Calculated properties

the aqueous cleavage of the Si-N bond of Si(NHSiH3)(OSiH3)(OH)-NHSiH3 (a cluster model of silicon oxynitride) by OH⁻, 3 further explicit waters, etchant at 1 mol/L, associative path by PBE0-D3(BJ)/SMD//B3LYP-D4 (remark: this method missed its lab check; in ωB97M-V/SMD it lies below a neighboring minimum, so is no barrier from that side) => ΔG(TS3, Si–N cleavage) vs. separated reactants at 25 °C 36.9 kJ/mol
breaking of the Si-N bond by F⁻(aq) in silicon nitride modeled as the cluster Si(OH)3-NH2, plus 2 explicit H2O, etchant conc. 1 M, proceeding associatively by LC-ωPBE-D3(BJ)/SMD//B3LYP-D4 (remark: this method missed its lab check; in ωB97M-V/SMD it lies below a neighboring minimum, so is no barrier from that side) => Gibbs energy ΔG of transition state 3 (hydrogen transfer step) with respect to infinitely separated reactants at 25 °C 22.5 kJ/mol
ethylenediamine-assisted hydrolysis of the Si–Si bond in the silicon cluster model SiH2(SiH3)-SiH3 in aqueous solution, plus 3 explicit H2O, etchant conc. 1 M, proceeding associatively by LC-ωPBE-D3(BJ)/SMD//B3LYP-D4 (remark: this method missed its lab check; in ωB97M-V/SMD it lies below a neighboring minimum, so is no barrier from that side) => Gibbs energy ΔG of transition state 3 (hydrogen transfer step) with respect to infinitely separated reactants at 25 °C 72.5 kJ/mol
reaction of Si(NH2)2F-NHSiH3 (SiN cluster model) with liquid water to break the Si-N bond, microsolvated by 2 additional waters, in pure water, associative channel by LC-ωPBE-D3(BJ)/SMD//B3LYP-D4 (remark: this method missed its lab check; in ωB97M-V/SMD it lies below a neighboring minimum, so is no barrier from that side) => Gibbs energy ΔG of transition state 3 (hydrogen transfer step) with respect to infinitely separated reactants at 25 °C 24.5 kJ/mol, relative Gibbs energy of TS4 (hydrogen transfer, 25 °C, separated reactants taken as zero) 22.8 kJ/mol
breaking of the boron–oxygen bond of BF2–OSi(OH)3, a molecular model of borosilicate glass, by HF together with the H3O⁺ ion in water, 3 more waters included explicitly, 1 mol dm⁻³ etchant with its components already associated, proceeds associatively by LC-ωPBE-D3(BJ)/SMD//B3LYP-D4 (remark: this method missed its lab check; no saddle was found, so a constrained structure stands in for it) => ΔG(TS3, B–O cleavage) vs. separated reactants at 25 °C 43.9 kJ/mol
aqueous Si–Si hydrolysis of the silicon model cluster Si(SiH3)2(OH)–SiH3, microsolvated by 6 additional waters, in pure water, associative channel by r2SCAN-D4/SMD//B3LYP-D4 (remark: this method missed its lab check; in ωB97M-V/SMD it lies below a neighboring minimum, so is no barrier from that side) => Gibbs energy ΔG of transition state 3 (hydrogen transfer step) with respect to infinitely separated reactants at 25 °C 63.8 kJ/mol
the aqueous cleavage of the Ga-P bond of Ga(OH)2(H2O)-PH2 (a cluster model of GaP) by HF, 1 further explicit water, etchant at 1 mol/L, a path on which the metal first binds the new group by ωB97M-V/C-PCM//B3LYP-D4 (remark: this method missed its lab check; in ωB97M-V/SMD it lies below a neighboring minimum, so is no barrier from that side; includes the metal's uptake of water; the metal may hold too few waters) => ΔG(TS3, Ga–P cleavage) vs. separated reactants at 25 °C -19.3 kJ/mol
the aqueous cleavage of the Si-O bond of Si(OH)3-OSiH3 (a cluster model of SiO2) by two HF, 3 further explicit waters, etchant at 1 mol/L, its parts already together, associative path by PBE0-D3(BJ)/SMD//B3LYP-D4 (remark: this method missed its lab check; in ωB97M-V/SMD it lies below a neighboring minimum, so is no barrier from that side) => ΔG(TS3, Si–O cleavage) vs. separated reactants at 25 °C 44.9 kJ/mol
the aqueous cleavage of the In-Sb bond of In(OH)2(H2O)-SbH2 (a cluster model of InSb) by HCl, 3 further explicit waters, etchant at 1 mol/L, its parts already together, a path on which the metal first binds the new group by PBE0-D3(BJ)/SMD//B3LYP-D4 (remark: this method missed its lab check; the vibrations don't confirm a saddle; includes the metal's uptake of water; the metal may hold too few waters) => ΔG(TS3, In–Sb cleavage) vs. separated reactants at 25 °C 18.5 kJ/mol
aqueous cleavage of the Si-O bond of Si(CH=CH2)(OH)2-OSiH3 (a cluster model of a low-k film or a silane's monolayer) by HF with H3O⁺, 3 more waters included explicitly, 1 mol dm⁻³ etchant with its components already associated, proceeds associatively by ωB97M-V/SMD//B3LYP-D4 (remark: this method missed its lab check; in ωB97M-V/SMD it lies below a neighboring minimum, so is no barrier from that side) => ΔG(TS3, Si–O cleavage) vs. separated reactants at 25 °C 36.9 kJ/mol
H2PO4⁻-mediated Ta–O bond scission in the Ta2O5 model cluster TaO(OH)2-OTaO(OH)2 in water, plus 3 explicit H2O, etchant conc. 1 M, route beginning with attachment of the incoming group to the metal by PBE0-D3(BJ)/SMD//B3LYP-D4 (remark: this method missed its lab check; in ωB97M-V/SMD it lies below a neighboring minimum, so is no barrier from that side; includes the metal's uptake of water; the metal may hold too few waters; forms with a further bridge, which can be much lower, were left out) => ΔG(TS3, Ta–O cleavage) vs. separated reactants at 25 °C -35.6 kJ/mol
Si–N bond cleavage by aqueous OH⁻ in the silicon nitride cluster model SiH(OH)2-NHSiH3, plus 3 explicit H2O, etchant conc. 1 M, proceeding associatively by ωB97M-V/C-PCM//B3LYP-D4 (remark: this method missed its lab check; in ωB97M-V/SMD it lies below a neighboring minimum, so is no barrier from that side) => ΔG(TS3, Si–N cleavage) vs. separated reactants at 25 °C 31.8 kJ/mol
the aqueous cleavage of the Si-O bond of SiF3-OSi(OH)3 (a cluster model of SiO2) by HF with HCl, 3 further explicit waters, etchant at 1 mol/L, its parts already together, associative path by r2SCAN-D4/SMD//B3LYP-D4 (remark: this method missed its lab check; in ωB97M-V/SMD it lies below a neighboring minimum, so is no barrier from that side) => Gibbs energy ΔG of transition state 3 (hydrogen transfer step) with respect to infinitely separated reactants at 25 °C 13.4 kJ/mol
aqueous Si–Si hydrolysis of the silicon model cluster Si(SiH3)F2–SiH3, microsolvated by 3 additional waters, in pure water, associative channel by LC-ωPBE-D3(BJ)/SMD//B3LYP-D4 (remark: this method missed its lab check; in ωB97M-V/SMD it lies below a neighboring minimum, so is no barrier from that side) => free energy at 25 °C of the third activated complex (3 hydrogen transfers) with the separated reactants taken as zero 74.5 kJ/mol
aqueous cleavage of the Si-N bond of Si(OSi(OH)3)(OH)2-NHSiH3 (a cluster model of nitride with silica on it) by OH⁻, plus 3 explicit H2O, etchant conc. 1 M, proceeding associatively by r2SCAN-D4/SMD//B3LYP-D4 (remark: this method missed its lab check; in ωB97M-V/SMD it lies below a neighboring minimum, so is no barrier from that side) => ΔG(TS3, Si–N cleavage) vs. separated reactants at 25 °C -5.8 kJ/mol
aqueous cleavage of the B-N bond of B(NH2)(OH)-NHB(NH2)2 (a cluster model of boron nitride) by HF2⁻, plus 3 explicit H2O, etchant conc. 1 M, proceeding associatively by ωB97M-V/C-PCM//B3LYP-D4 (remark: this method missed its lab check; in ωB97M-V/SMD it lies below a neighboring minimum, so is no barrier from that side) => Gibbs energy ΔG of transition state 3 (hydrogen transfer step) with respect to infinitely separated reactants at 25 °C 58.2 kJ/mol
OH⁻ attack on Si(GeH3)2(SiH3)–H (molecular model of SiGe) in water with rupture of the Si–H bond, plus 3 explicit H2O, etchant conc. 1 M, proceeding associatively by LC-ωPBE-D3(BJ)/SMD//B3LYP-D4 (remark: this method missed its lab check; in ωB97M-V/SMD it lies below a neighboring minimum, so is no barrier from that side) => Gibbs energy ΔG of transition state 3 (hydrogen transfer step) with respect to infinitely separated reactants at 25 °C 65.0 kJ/mol
HF2⁻-mediated Y–O bond scission in the Y2O3 model cluster Y(OH)F(H2O)-OY(OH)2(H2O) in water, plus 3 explicit H2O, etchant conc. 1 M, route beginning with attachment of the incoming group to the metal by ωB97M-V/C-PCM//B3LYP-D4 (remark: this method missed its lab check; no saddle was found, so a constrained structure stands in for it; includes the metal's uptake of water; the metal may hold too few waters; forms with a further bridge, which can be much lower, were left out) => ΔG(TS3, Y–O cleavage) vs. separated reactants at 25 °C -124.5 kJ/mol
Si–N bond cleavage by aqueous OH⁻ in the silicon nitride cluster model Si(NH2)2(OH)-NHSiH3, plus 3 explicit H2O, etchant conc. 1 M, proceeding associatively by PBE0-D3(BJ)/SMD//B3LYP-D4 (remark: this method missed its lab check; in ωB97M-V/SMD it lies below a neighboring minimum, so is no barrier from that side) => ΔG(TS3, Si–N cleavage) vs. separated reactants at 25 °C 56.6 kJ/mol
aqueous Sc(OH)2(H2O)-NHSc(OH)2(H2O) + H3PO4 reaction (Sc–N cleavage, ScN cluster model), plus 3 explicit H2O, etchant conc. 1 M, route beginning with attachment of the incoming group to the metal by ωB97M-V/SMD//B3LYP-D4 (remark: this method missed its lab check; no saddle was found, so a constrained structure stands in for it; includes the metal's uptake of water; the metal may hold too few waters; forms with a further bridge, which can be much lower, were left out) => ΔG(TS3, Sc–N cleavage) vs. separated reactants at 25 °C -83.7 kJ/mol
aqueous cleavage of the Ge-O bond of Ge(OH)3-OSiH3 (a cluster model of SiGe's oxide) by HF2⁻ with NH4⁺, 3 more waters included explicitly, 1 mol dm⁻³ etchant with its components already associated, proceeds associatively by LC-ωPBE-D3(BJ)/SMD//B3LYP-D4 (remark: this method missed its lab check; the vibrations don't confirm a saddle) => ΔG(TS3, Ge–O cleavage) vs. separated reactants at 25 °C 33.7 kJ/mol
Si-O cleavage by aqueous HF/H3PO4 in a Si(OH)2F-OSiH3 cluster representing SiO2, 3 more waters included explicitly, 1 mol dm⁻³ etchant with its components already associated, proceeds associatively by LC-ωPBE-D3(BJ)/SMD//B3LYP-D4 (remark: this method missed its lab check; in ωB97M-V/SMD it lies below a neighboring minimum, so is no barrier from that side) => ΔG(TS3, Si–O cleavage) vs. separated reactants at 25 °C 35.4 kJ/mol
W–O bond-breaking reaction with two HF in aqueous etching of WO3, modeled by the WO2(OH)-OWO2OH cluster, 1 M pre-complexed etchant, +3 explicit H2O, new metal-ligand bond forms first by ωB97M-V/SMD//B3LYP-D4 (remark: this method missed its lab check; no saddle was found, so a constrained structure stands in for it; includes the metal's uptake of water; the metal may hold too few waters; forms with a further bridge, which can be much lower, were left out) => ΔG(TS3, W–O cleavage) vs. separated reactants at 25 °C 1.8 kJ/mol
HF2⁻ attack in water that cleaves the Ge–O bond of GeF3-OSiH3 (a molecular model of SiGe oxide), plus 3 explicit H2O, etchant conc. 1 M, proceeding associatively by r2SCAN-D4/SMD//B3LYP-D4 (remark: this method missed its lab check; in ωB97M-V/SMD it lies below a neighboring minimum, so is no barrier from that side) => Gibbs energy ΔG of transition state 3 (hydrogen transfer step) with respect to infinitely separated reactants at 25 °C -103.1 kJ/mol